Computed values

[DD-r2SCAN] Si2N2O (#36), oxygen–vacancy defect pair (O(N)–Vac(N)), ground-state configuration in each charge state (remark: not checked against measurements): trace of the relaxation volume tensor for q = -1, E_F at the VBM = 3.9 Å3, relaxation volume at charge -1, Fermi level at the bottom of the conduction band = -6.2 Å3
[r2SCAN] Rh (Fm-3m), P migration by the interstitial mechanism, at the highest saddle for diffusion in three dimensions, P next to 4 Rh (remark: rough, from a coarse k-mesh): V_rel = 21.7 Å3